First-principles data

In₅GaP₆ (P31m, trigonal) by HSE06@PBE → calculated lowest direct bandgap 1.243 eV
ordered InSe₀.₅S₀.₅ (R3m, rhombohedral), -0.75% biaxial strain in the (0001) plane by PBEsol+D3(BJ) → calculated E_g 0.5 eV
zinc-blende Si₀.₅Sn₀.₅, -1% uniaxial strain along [111] by GFN1-xTB (tight binding) (remark: without LO-TO splitting) → highest-frequency Γ mode without LO–TO splitting 363 cm^-1
wurtzite indium(III) nitride, -1.5% biaxial strain in the (10-10) plane by GFN1-xTB (tight binding) → E_strain 3.136 meV per atom, avg. in-plane stress (+ = tension) -1.946 GPa